First-principles data

According to ωB97X-D3(BJ), the protolytic elimination of HCl from MoH3Cl + H2 to form MoH4 in the gas phase has a length of the newly formed Mo–H bond in the first product of 1.69 Å, a Mo–H Mayer bond order in the first product (new bond) of 0.98, a Hirshfeld partial charge on the Mo atom of the first product of 0.55 e, a length of the new hydrogen–chlorine bond in the second reaction product of 1.28 Å and a Mayer bond order (MBO) of the newly formed H–Cl bond in the second product of 0.99.